{"compound": "BiSiSe3", "space_group": "R-3, no. 148", "system": "free carriers (electrons)", "method": "HSE06 with spin–orbit coupling", "S at carrier concentration 1e+18 cm⁻³ and T = 900 K [μV/K]": -414, "S at carrier concentration 1e+19 cm⁻³ and T = 900 K [μV/K]": -320, "S at carrier concentration 1e+20 cm⁻³ and T = 900 K [μV/K]": -168, "S at carrier concentration 1e+21 cm⁻³ and T = 900 K [μV/K]": -85}
{"compound": "IrAsS", "space_group": "Pca21", "system": "electrons", "method": "HSE06 with spin–orbit coupling", "S at carrier concentration 1e+18 cm⁻³ and T = 900 K [μV/K]": -586, "S at carrier concentration 1e+19 cm⁻³ and T = 900 K [μV/K]": -389, "S at carrier concentration 1e+20 cm⁻³ and T = 900 K [μV/K]": -204, "S at carrier concentration 1e+21 cm⁻³ and T = 900 K [μV/K]": -101}